crystal	space group	case	method	result
ordered CuIn0.5Al0.5O2	P2/m	(001) plane strained biaxially by -2.4%	GGA-PBE	maximum first-shell O–neighbour separation r_max 2.177 Å; strain perpendicular to the (001) plane 1.139 %
HfZr3O8	Pmm2	-	GGA-PBEsol	maximum first-shell O–neighbour separation r_max 2.594 Å
NbMoO5	Amm2	(010) plane strained biaxially by +1%	GGA-PBEsol	maximum first-shell O–neighbour separation r_max 2.080 Å; strain perpendicular to the (010) plane -0.620 %
HfNbTi2O8	Pmmm	(001) plane strained biaxially by +2%	r²SCAN	maximum first-shell O–neighbour separation r_max 2.119 Å; strain perpendicular to the (001) plane -0.931 %